Calculated properties

Within rev-vdW-DF2, the reaction RuO(acac)* → RuO* + acac* on Ru(10-15) (acac: acetylacetonate) is found to have a d(Ru–O) at the transition state for the bond being cleaved of 3.60 Å, a magnitude of the imaginary frequency at the transition state in the rigid-slab approximation of 73 cm^-1, a Q$_{ads}$^TS (Bader, net) of -1.17 e and a zero-point energy correction to the forward activation energy of -0.05 eV.